Compound	Symmetry	Case	Theory	Remark	Result
In2AlN3	Cmc2_1	-0.8% (100) biaxial strain	GGA-PBE	-	computed minimum vertical band gap 0.946 eV
B2 RuSc	Pm-3m	-	DFT-LDA	-	electronic density of states near the Fermi level (within about 0.2 eV) 0.887 states/eV per atom; average band velocity magnitude at E_F 5.324 10⁵ m/s
Ta2NbMoP4	P3m1	-	TPSS	-	computed electronic band gap 0.00 eV
LaYAl2O6	I-42m	-	GGA-PBE	doubtful: it includes the strain energy of another functional's geometry	formation energy -3.23 eV per atom
Fe3SnGe	R3m	-2.25% biaxial strain in the (0001) plane	r²SCAN	-	electronic density of states near the Fermi level (within about 0.2 eV) 0.562 states/eV per atom; spin polarisation near the Fermi level -31.06 %; maximum atom-resolved spin moment 2.484 μ_B
SnS2	-	free-standing 2D crystal	rev-vdW-DF2	-	hole eff. mass (directional harmonic avg.) 0.466 m₀; average in-plane Young's modulus Y_2D 81.67 N/m
Pb2WMoO8	I-4	-	GGA-PBE	-	formation energy -1.90 eV per atom
Sb2SSeI2	Pmn21	+2.4% uniaxial strain along [010]	r2SCAN+rVV10	-	average electron effective mass 0.33 m₀
AgCu4NiSn2	R3m	at 8 GPa	WC	-	cell volume per atom 13.7 A^3/atom
MgCdZn2S4	P3m1	uniaxial strain ∥ [0001]: -3%	PET-OMAD-S (machine-learned potential)	-	cell volume per atom 21.1 A^3/atom
Cr3MnAs4	P2/m	-	GGA-PBEsol	-	magnetic moment per atom 1.16 μ_B/atom
SrCa2Zr2Nb2O12	R-3m	-	HSE06@PBE	-	computed electronic band gap 4.20 eV
Ca4ZrCr3O12	Cmmm	-	PBE+U	-	maximum atom-resolved spin moment 2.060 μ_B
Mn4Al11	P-1	+3.6% biaxial strain in the (100) plane	DFT-LDA	doubtful	maximum atom-resolved spin moment 2.235 μ_B
GaSbSe2Te	-	free-standing 2D crystal	HSE06@PBE	doubtful	valence band maximum below the vacuum level 5.48 eV
HfSn2Se6	-	free-standing 2D crystal	HSE	-	electron affinity 5.53 eV
ordered Al0.5Ga0.5N	P3m1	uniaxial strain ∥ [1-100]: -0.5%	SevenNet-0 (machine-learned potential)	-	cell volume per atom 11.1 A^3/atom
SrNi9As2P3	P6_3/mmc	-	GGA-PBE	-	cell volume per atom 13.8 A^3/atom
AlB2-type ZrB2	-	uniaxial strain ∥ [11-20]: +1.2%	GGA-PBE	without LO-TO splitting	highest-frequency Γ mode without LO–TO splitting 760 cm⁻¹
Li2CdSiO4	C2/m	+1.2% (001) biaxial strain	HSE06@PBE	-	computed electronic band gap 3.98 eV
ZrFeH2	Cmcm	-	r²SCAN	-	electronic density of states near the Fermi level (within about 0.4 eV) 0.341 states/eV per atom; maximum atom-resolved spin moment 2.133 μ_B
Na2ZrMoO6	R3	-	PET-MAD-S 1.6+D3(BJ) (machine-learned potential)	-	isotropic shear modulus μ (Hill approximation) 57.85 GPa; Young's modulus E in the Hill approximation 150.3 GPa; elastic tensor component C11 221.8 GPa; elastic tensor component C12 90.02 GPa; elastic tensor component C13 79.68 GPa; elastic tensor component C33 186.6 GPa
KGdPdO3	C2/m	-	PBE+U	-	magnetic moment per atom 1.17 μ_B/atom
CoPt2NiSi4	Pm	-3% biaxial strain in the (010) plane	GGA-PBEsol	doubtful: the average over energy may be far from the value at the Fermi level itself, and can even change the other way	electronic density of states near the Fermi level (within about 0.2 eV) 0.276 states/eV per atom